- OH-terminated m-HfO$_2$($\bar{1}$11) (terminal OH: 2.3 nm⁻², bridging OH: 2.3 nm⁻²), C atom (bonded to 3 H and N) of intact adsorbed MeNH2, at a coverage of 0.76/nm²: PBEsol ΔSCF on r2SCAN+rVV10 geometries (remark: not checked against measurements) core-level C 1s binding-energy shift (relative to C bonded to 3 H and N in gaseous MeNH2) -0.46 eV
- aqueous Ge–Si oxidation reaction between H$_2$O$_2$ and the GeH$_2$(SiH$_3$)–SiH$_3$ molecular cluster model of SiGe, extra explicit H2O: 4, etchant: 1 mol/L, reaction type: multistep oxidation: ωB97M-V/C-PCM//B3LYP-D4 (remark: this method missed its lab check; the change with temperature is unreliable; ωB97M-V's barriers for Ge and SiGe are far above those from measured etch rates) common logarithm of the transition-state theory (TST) rate per bond per second in 1 molar etchant at 80 °C -8.0
- methyl-terminated OSG (SiCOH) with Me/Si = 1.0 (Si$_{22}$C$_{22}$O$_{33}$H$_{66}$ cell), reaction Si-O + H2S → Si-SH + H-O of one molecule with one Si-O bond, cleavage of one 1.65 Å bond chosen for a low-lying product, between an attacked Si bonded to 3 O and 1 C and a leaving O bridging 2 Si at an angle of 128°: r2SCAN+rVV10 (remark: the glass is a bond-switching model) zero-point contribution to the precursor-state energy (referenced to the gas-phase molecule and pristine glass) 0.07 eV, ΔZPE of reaction (vs. free molecule + bare glass) 0.13 eV
- reaction Ni(dmap)2(g) + 3 Al(CH3)3(g) → NiAl(s) + 2 Al(dmap)(CH3)2(g) + 5 CH3(g), dmap: 1-dimethylamino-2-propoxide: ωB97M(2) with measured sublimation enthalpies and rev-vdW-DF2's formation energy of the solid (remark: the same calculation in ωB97M-V missed its lab check) enthalpy of reaction at 298 K 3.97 eV